DFT results

formula	space group	functional	remark	E_mix (ref. PtTe and PtSe, both P63/mmc) [meV/atom]
Pt₂TeSe	P6̄m2	SCAN	doubtful: it includes the strain energy of another functional's geometry	-3.194